Calculated properties

At the HISS level, a C vacancy near the interface of SiO2 on the polar faces of 4H-SiC (3.8 Å into the 4H-SiC from interface 1, the Si face, (0001), of 4H-SiC against SiO2, at a site bonded to 4 Si) (remark: one site in one model; shallow levels aren't counted) shows an equilibrium defect charge at EF − EV = 0, referenced to the 4H-SiC valence band of 2 e and an equilibrium charge state at EF = EC in 4H-SiC of -2 e.